Q: What does DFT-r2SCAN give for VFe2Pd6 [Fmmm] (remark: doubtful)?
A: The V/N is 14.3 A^3/atom.

Q: What does DFT-HSE06 give for a V_Y^0 center in YScSe2 [R3m] (28-atom simulation cell, with respect to the elemental phases) (remark: doubtful: it includes the strain energy of another functional's geometry)?
A: The formation energy is 1.43 eV.